According to HSE06 hybrid DFT, a Si dangling bond (backed by two Si and one Ge, a centre of the Pb family) with added NH2 near the interface of Si0.75Ge0.25(001)/SiO2 interface with Si0.75Ge0.25 pseudomorphically strained to Si (d_int = 0.9 Å (in Si0.75Ge0.25, from interface #1)) (remark: one site in one model) has a total spin magnetisation in charge state 0 of 0.00 μB. At the HSE06 hybrid DFT level, a near-interfacial C_i defect in the Al2O3-on-4H-SiC(0001) structure (interface 1 of 4H-SiC(0001) (Si face) with Al2O3, 4.4 Å into the 4H-SiC, 1 C + 2 Si neighbours bonded for q = +2, 1 C + 3 Si for q = -2) (remark: one site in one model) shows a total spin magnetisation in charge state -1 of 1 μB, a d(C–C), shortest bond of the C atom, q = -1 of 1.417 angstrom, an IAO partial charge on C (charge state -1) of -0.80 e and a largest atomic Hirshfeld spin population, on C, charge state -1 of 0.36 μB. According to HSE06 hybrid DFT, an O vacancy with added N near the interface of monoclinic HfO2(001) on amorphous SiO2 (at a depth of 1.5 Å in monoclinic HfO2 from interface 1) (remark: one site in one model) has a total spin magnetisation in charge state +5 of 0.00 μB, a N–O bond length, the shortest bond of the N atom, in charge state +5 of 1.225 angstrom and an IAO partial charge on N (charge state +5) of 0.34 e. According to HSE06 hybrid DFT, a C vacancy near the interface of SiO2 on 4H-SiC(1-100) (1.2 Å into the 4H-SiC from interface 2, at a site bonded to 4 Si) (remark: one site in one model) has a total spin magnetisation in charge state 0 of 0.00 μB and a d(Si–Si), shortest across the vacancy in the 0 charge state of 2.53 angstrom.